First-principles data

Formula; Symmetry; System; Functional; Remark; Result
Mg2NiAg; Fm-3m; -; DFT-PBEsol; -; "density of states within about 0.2 eV of the Fermi level 0.430 states/eV per atom; mean Fermi velocity 7.960 10⁵ m/s; shear modulus (Hill average) 31.91 GPa; Young's modulus (Hill average) 84.95 GPa; elastic constant C11 99.56 GPa; elastic constant C12 76.00 GPa"
cubic MgIn3; Pm-3m; -; HISS+SOC; -; density of states within about 0.2 eV of the Fermi level 0.308 states/eV per atom
tetragonal Co5Al4Si; P4/mmm; -; WC; -; "density of states within about 0.2 eV of the Fermi level 0.541 states/eV per atom; spin polarisation near the Fermi level 21.82 %; largest spin moment on one atom 0.454 μB"
monoclinic Au2Cu2In; C2/m; -; r²SCAN+SOC; -; density of states within about 0.2 eV of the Fermi level 0.285 states/eV per atom
hexagonal YPdP; P63/mmc; +1% biaxial strain in the (0001) plane; DFT-PBEsol; -; "density of states within about 0.2 eV of the Fermi level 0.360 states/eV per atom; energy relative to the unstrained cell 3.262 meV/atom; mean in-plane stress, positive in tension 2.668 GPa"
cubic W3Mo5; Im-3m; -; DFT-r2SCAN; -; density of states within about 0.2 eV of the Fermi level 0.501 states/eV per atom
orthorhombic Mg2PtAg; Cmmm; -; DFT-HSE06; doubtful; "density of states within about 0.2 eV of the Fermi level 0.265 states/eV per atom; mean Fermi velocity 10.55 10⁵ m/s"
CdSiN2; I-4m2; on the lattice of CdCN2; rev-vdW-DF2; -; density of states within about 0.2 eV of the Fermi level 0.081 states/eV per atom
orthorhombic SnWO5; Amm2; on the lattice of IrWO5; TPSS; -; density of states within about 0.2 eV of the Fermi level 0.115 states/eV per atom
orthorhombic BaPdPt2O6; Cmmm; on the lattice of SrPdPt2O6; DFT-r2SCAN; -; density of states within about 0.2 eV of the Fermi level 0.157 states/eV per atom
trigonal VZr2S3Se3; P3m1; -; r²SCAN+rVV10; -; "density of states within about 0.2 eV of the Fermi level 0.233 states/eV per atom; spin polarisation near the Fermi level 71.27 %; largest spin moment on one atom 1.391 μB"
rhombohedral CrB3; R-3m; -; optB88-vdW; doubtful: the average over energy may be far from the value at the Fermi level itself, and can even change the other way; density of states within about 0.2 eV of the Fermi level 0.178 states/eV per atom